periclase (MgO); PBE0@PBE; calculated minimum direct band gap 7.580 eV [experimental value: band gap = 7.8 eV (direct)]
AlGa₂InAs₄ [Pm]; HSE06@PBE; calculated minimum direct band gap 1.283 eV
NaCl-type BaSe, +1.5% isotropic strain within the (001) plane; DFT (PBEsol); calculated minimum direct band gap 2.013 eV [experimental value: unstrained BaSe (NaCl structure, Fm-3m): smallest direct gap = 3.66 eV (2 K, at X)]
SiGe [R3̄m], -1% isotropic strain within the (0001) plane; PBE0@PBE; calculated minimum direct band gap 2.299 eV
TiHfO₄ [C2/m]; r2SCAN meta-GGA; calculated minimum direct band gap 3.381 eV
Ti₂HfBa₃O₉ [P4/mmm], under 15 GPa pressure; HSE06 hybrid DFT; calculated minimum direct band gap 3.383 eV
Cd2Sc2InGaO8 [C2/m]; WC; calculated minimum direct band gap 1.794 eV
GaIn₃Se₃S [P3m1], -1.6% isotropic strain within the (0001) plane; GW (G₀W₀@PBEsol); calculated minimum direct band gap 1.357 eV
TiSnPb₂O₆ [P4mm], initial space group P4mm; DFT (PBEsol); calculated minimum direct band gap 2.217 eV
BaSrHfTiO6 [F-43m], at 5 GPa; r²SCAN+rVV10; calculated minimum direct band gap 3.019 eV
CeOTe [F4̄3m]; DFT (PBEsol); calculated minimum direct band gap 0.751 eV
InBP₂ [P4̄m2], +2% isotropic strain within the (001) plane; GW (G₀W₀@PBE); calculated minimum direct band gap 0.968 eV
ZnCdMgO₃ [P3̄m1], +1% isotropic strain within the (112̄0) plane; DFT (PBEsol); calculated minimum direct band gap 0.881 eV
HfSi₄C₅ [P3m1], cell parameters taken from TiSi₄C₅; DFT (PBE); calculated minimum direct band gap 1.371 eV
Zn₂HgBeTe₄ [C2], ε_biax = +2.4% in the (001) plane, all other strains zero; DFT (PBEsol); calculated minimum direct band gap 0.688 eV
LuYSe₂F₂ [R3̄m]; HSE06@PBE; calculated minimum direct band gap 3.814 eV